{"compound": "Si-I", "system": "H_i-Au_Si, charge +1, spin 1/2, about C1 symmetry, nucleus: Au with 1 H at 1.73 Å and 4 Si at 2.36 to 2.60 Å, part of the defect, 2.49 Å from the atom with the most spin", "method": "DD-PBE0 on HSE06 geometries", "local spin population from Voronoi analysis [electrons]": 0.138}
{"compound": "monoclinic HfO2", "system": "V_O-Al_Hf, charge +2, spin 1/2, on the O site with 3 Hf at a mean 2.08 Å, about C1 symmetry, nucleus: Hf with 7 O at 2.03 to 2.26 Å, 4.32 Å from the atom with the most spin", "method": "HSE06", "local spin population from Voronoi analysis [electrons]": 0.003, "PAW-sphere p spin population of the atom [electrons]": 0.001, "d-projected spin magnetization within the atom's PAW sphere [electrons]": 0.002}
{"compound": "InGaZnO4", "space_group": "P2/m, no. 10", "system": "Re_Ga, Ga and Zn ordered in rows, charge +3, spin 1/2, about Cs symmetry, nucleus: Re with 5 O at 1.79 to 2.08 Å, part of the defect and with the most spin", "method": "DD-PBE0 on HSE06 geometries", "local spin population from Voronoi analysis [electrons]": 0.680}
{"compound": "beta-Si3N4", "space_group": "P6_3/m, no. 176", "system": "Fe_i, charge -2, spin 1, about Cs symmetry, nucleus: Fe with 4 Si at 2.29 to 2.42 Å and 3 N at 2.37 to 2.45 Å, part of the defect and with the most spin", "method": "r2SCAN on HSE06 geometries", "local spin population from Voronoi analysis [electrons]": 2.260}
{"compound": "4H-SiC", "space_group": "P6_3mc, no. 186", "system": "V_C-P_C, 4H polytype, charge 0, spin 1/2, on the hexagonal site of C and the quasi-cubic site of C, about Cs symmetry, nucleus: Si with 2 C at 1.95 Å, 1 P at 2.26 Å and 1 Si at 2.37 Å, 2.83 Å from the atom with the most spin", "method": "HSE06", "remark": "this charge is never the stable one", "local spin population from Voronoi analysis [electrons]": 0.114, "atomic s spin population ρ_s (PAW sphere) [electrons]": -0.001, "PAW-sphere p spin population of the atom [electrons]": 0.007, "d-projected spin magnetization within the atom's PAW sphere [electrons]": 0.021}
{"compound": "α-quartz SiO2", "system": "V_O-C_Si, charge -1, spin 1/2, about C1 symmetry, nucleus: Si with 4 O at 1.60 to 1.64 Å, 2.78 Å from the atom with the most spin", "method": "PBEsol on HSE06 geometries", "local spin population from Voronoi analysis [electrons]": 0.018}
{"compound": "alpha-Al2O3", "space_group": "R-3c", "system": "Hf on Al's site, charge 0, spin 1/2, about C3 symmetry, nucleus: Hf with 6 O at 2.02 to 2.17 Å, part of the defect and with the most spin", "method": "DD-PBE0 on HSE06 geometries", "local spin population from Voronoi analysis [electrons]": 0.628}